Computed values

| formula | space group | case | method | mean density of states in a window of roughly ±0.4 eV centred on E_F [states/eV per atom] |
|---|---|---|---|---|
| CaHf4S8 | R-3m, No. 166 | Zr(Hf) (site 1 of 2), 1 in 8 | DFT (PBEsol) | 0.305 |
| Ti10PdSb5 | C2 | neutral Sb vacancy (next to 10 Ti), 32-atom cell | DFT (PBEsol) | 1.121 |